Task: estimate the r2SCAN result for Al3AuCu2Zr3 in #189.
Answer: permittivity at 633 nm (ε1) 3.1 and permittivity at 633 nm (ε2) 24